Simulation summary

HSE gives RhTe$_6$Br$_3$ (R$\bar{3}$c) a calculated least direct gap of 1.92 eV.

r²SCAN predicts that BaMgAsH (P63mc) has a calculated least direct gap of 1.97 eV.

HSE predicts that Pm6O8(O2) (C2/m) (remark: 4f levels left out) has a calculated least direct gap of 5.10 eV.

HSE gives Ba$_2$BN$_2$H$_3$ (P3m1) a calculated least direct gap of 4.08 eV.

HSE gives AlKGeO$_4$ (P6$_3$) a calculated least direct gap of 5.80 eV.

HSE predicts that BaLiP$_7$ (Ama2) has a calculated least direct gap of 2.20 eV.

r²SCAN+rVV10 predicts that HgMn2Te2 (I4/mmm) has a calculated least direct gap of 1.61 eV.

HSE predicts that Mg$_4$KAs$_2$P (R$\bar{3}$m) has a calculated least direct gap of 1.58 eV.

HSE gives Ta$_2$Hf$_2$O$_9$ (P1) a calculated least direct gap of 5.00 eV, a density of 10.70 g/cm³ and an energy above competing phases of 32 meV/atom.

HSE predicts that orthorhombic perovskite PbCsCl$_3$ has a calculated least direct gap of 3.13 eV.

r²SCAN+rVV10 predicts that BaCa3As2O (I4mm) has a calculated least direct gap of 1.20 eV.

HSE gives olivine-type LiYGeO4 a calculated least direct gap of 5.78 eV, a density of 4.33 g/cm³ and an energy above competing phases of 12 meV/atom.